Simulation summary

When Mn3Co2Pt5 (space group P2/m) is calculated with PBE, the smallest first-neighbour distance of platinum is 2.675 Å and the d_max from Pt to its first coordination shell is 2.904 Å.

We ran PBEsol on KAsO2 (space group Pbcm) (+1% (100) biaxial strain) and found that its frequency of the lowest Γ-point optical mode (negative values denote imaginary frequencies) is 38.87 1/cm, its mean electronic dielectric constant ε∞ is 3.220 and its static refractive index n(0) averaged over directions is 1.794.

We ran PBEsol on a two-dimensional (2D) nanosheet of ZnO and found that its frequency of the lowest Γ-point optical mode (negative values denote imaginary frequencies) is 109.6 1/cm.

We ran MS2 on a two-dimensional (2D) nanosheet of GeS and found that its calculated minimum direct energy gap is 2.049 eV.